Computed values

[rev-vdW-DF2] CoNiSi4 (R-3m), (11-20) surface, 5.7 Å film (remark: doubtful: it includes the strain energy of another functional's geometry): surface energy = 1.8 J/m2
[PET-OMAD-S (machine-learned potential)] RuNiGe4 (ruthenium nickel germanide) (#166), (11-20)-oriented surface, 6.1 Å thick layer: surface energy = 1.1 J/m2